DFT results

We ran r2SCAN+rVV10 on CsYMnS3 (cesium yttrium manganese sulfide) (Cmcm, no. 63) and found that its average volume per atom is 27.2 Å3/atom.